Compound & System & Theory & Remark & Frequency of the lowest phonon-scattering resonance, sharp or broad, determined from scattering phase shifts [THz] \\
\hline
rock-salt magnesium oxide & beryllium on the magnesium site, charge state 0, optimized geometry with off-center Be & PBEsol (partly with r2SCAN force constants) + T-matrix & not checked against measurements & 6.5 \\
zincite (zinc oxide) & indium on the zinc site, q = +1 & HSE06 (partly with r2SCAN force constants) + T-matrix & not checked against measurements; the defect's scattering is probably a little low; a charged defect's resonance can depend on the cell's size & 2.5 \\